Formula	Case	Theory	Remark	Reaction energy relative to isolated adsorbed species, without coadsorbate interactions [eV]
elementary step CH3OH* → CH3O* + H* on EtCp-covered Ir(211) (1.6 EtCp nm⁻²)	supercell area of 1.82 nm²	rev-vdW-DF2	not checked against measurements	-0.83
elementary step CF3CO* + * → CCF3* + O* on Rh(100)	-	r2SCAN+rVV10//rev-vdW-DF2	not checked against measurements	-0.32